Compound; Space group; System; Method; Remark; Result
Mg6Ga2N; Fm-3m; (111) surface, 9.9 Å film; PBEsol; -; E_vac − E_F 3.75 eV
HfRhGe; P31m; neutral rhodium-on-hafnium antisite (Rh_Hf), 27-atom cell, from the pure elements; r2SCAN; -; ΔE_f 1.43 eV
La2RhSe; R-3m; -; AM05; doubtful: it includes the strain energy of another functional's geometry; formation enthalpy -1.23 eV per atom
PtAu; P4/nmm; (110) surface, 7.9 Å film; PBEsol; -; "average nearest-neighbor distance ⟨d_NN⟩ 2.759 Å; film thickness (nucleus to nucleus) 6.107 Å; shortest interatomic distance 2.715 Å"
ScIrAu2; P4/mmm; neutral gold-on-iridium antisite (Au_Ir), 32-atom cell, from the pure elements; HSE06; doubtful: it includes the strain energy of another functional's geometry; ΔE_f 0.56 eV
pyrite-type FeTe2; Pa-3; (001) surface, 15.4 Å film; PBEsol; -; surface energy per unit area 0.98 J/m2
WInOBr4; P-1; -; BEEF-vdW; -; N(E) within ~0.4 eV of E_F 0.553 states/eV per atom
Zr6CuTe2; P-62m; -; PET-OMat-S (machine-learned potential); -; "G_VRH 48.90 GPa; Hill Young's modulus E_H 127.4 GPa; single-crystal elastic constant C11 173.0 GPa; single-crystal elastic constant C12 77.65 GPa; single-crystal elastic constant C13 79.89 GPa; single-crystal elastic constant C33 148.6 GPa"
Ni2AuSn4; R-3m; silver on the nickel site (Ag_Ni), 1 in 8; BEEF-vdW; -; ΔE_sub 0.95 eV
Zr4C2TeSe; P-6m2; (11-20) surface plane, 8.7 Å film; HSEsol; -; N(E) within ~0.2 eV of E_F 0.466 states/eV per atom
RuNi6Cu; P4/mmm; neutral nickel-on-ruthenium antisite (Ni_Ru), 32-atom cell; PBEsol; -; "average outward movement of the atoms coordinating the defect site -0.013 Å; maximum host-atom displacement 0.016 Å"
Cs2IBr3F2; I4mm; -; LDA; -; "harmonic mean of the directional hole effective masses 1.573 m₀; enthalpy of mixing ΔH_mix from the P4/mmm end members CsI2F and CsBr2F -15.16 meV atom⁻¹"
Na5MoNO4; Cmcm; germanium on the nitrogen site (Ge_N), 1 in 4; r2SCAN; -; "M_tot per cell 1 Bohr magnetons; maximum local spin moment 0.260 Bohr magnetons"
BiSbSTeSe; Cm; -; PET-OMat-S+D3(BJ) (machine-learned potential); -; "G_VRH 15.82 GPa; Hill Young's modulus E_H 40.68 GPa; maximum zone-centre phonon frequency ω_max of the modelled cell 225.8 cm-1; enthalpy of mixing ΔH_mix from the Cm end members BiSbSTe2 and BiSbSSe2 9.438 meV atom⁻¹; Voigt-Reuss-Hill Poisson ratio ν_VRH 0.286"
AlNbCN; P3m1; (11-20) surface plane, 6.4 Å film; r2SCAN; -; "average nearest-neighbor distance ⟨d_NN⟩ 1.917 Å; film thickness (nucleus to nucleus) 5.034 Å; shortest interatomic distance 1.827 Å"
KZn4P3; R-3m; (11-20) surface plane, 10.0 Å film; LDA; doubtful: it includes the strain energy of another functional's geometry; surface energy per unit area 0.63 J/m2
Mn; R-3m; (0001) surface, 9.9 Å film; r2SCAN; doubtful: it includes the strain energy of another functional's geometry; surface energy per unit area 2.88 J/m2
Ba2Bi2O2Te3; C2/m; -; vdW-DF2; -; harmonic mean of the directional hole effective masses 0.345 m₀
SrCa3Rh; P-1; -; r2SCAN; -; atomic volume 36.0 Å³ per atom
ordered GaP0.75Sb0.25; I-42m; silicon on the phosphorus site (Si_P) (site 2 of 2), 1 in 12; PBEsol; doubtful; "M_tot per cell 0.258 Bohr magnetons; maximum local spin moment 0.051 Bohr magnetons"
KZnSb; P-6m2; (11-20) surface plane, 11.2 Å film; HSE06; -; ionization potential 3.98 eV
FeSbSe; P21/c; (100) surface plane, 11.3 Å film; SCAN+rVV10; -; conduction band minimum below the vacuum level 4.71 eV
La3CSb; P63/mmc; (10-10) surface plane, 6.0 Å film; r2SCAN; -; "average nearest-neighbor distance ⟨d_NN⟩ 2.737 Å; film thickness (nucleus to nucleus) 4.007 Å; shortest interatomic distance 2.541 Å"
ZrSnS2Se2; C2/m; two-dimensional (2D) nanosheet, 1 layer; r²SCAN+D3(BJ); -; cleavage energy 0.30 J/m2
CsRb3Pd2H8; P-4; -; r2SCAN; -; formation enthalpy -0.35 eV per atom
B2 PdAl; Pm-3m; -; HSE12s; -; N(E) within ~0.4 eV of E_F 0.280 states/eV per atom
GaB2P2Sb; P3m1; (11-20) surface plane, 3.6 Å film; LDA; -; calculated E_g^dir 1.359 eV
LiAg3Lu4Te8; P-3m1; -; HSE06; -; formation enthalpy -1.15 eV per atom
Nb3WAl2C2; P3m1; neutral interstitial nitrogen atom (N_i), 32-atom cell; TM; -; N(E) within ~0.4 eV of E_F 0.380 states/eV per atom
SnNb2MoS8; P3m1; neutral sulfur vacancy (V_S) (site 7 of 8), 36-atom cell; rVV10; -; "N(E) within ~0.4 eV of E_F 0.513 states/eV per atom; maximum local spin moment 0.379 Bohr magnetons"
Cs2NbCl4I2; I4/mmm; neutral niobium vacancy (V_Nb), 36-atom cell; PBEsol+DMFT; -; "highest long-lived on-site d-electron moment in the paramagnetic (PM) phase 0.000 Bohr magnetons; max. d-shell μ_inst 1.559 Bohr magnetons"
Sc3Sb2Te; C2/m; -; HSE06; -; N(E) within ~0.2 eV of E_F 0.306 states/eV per atom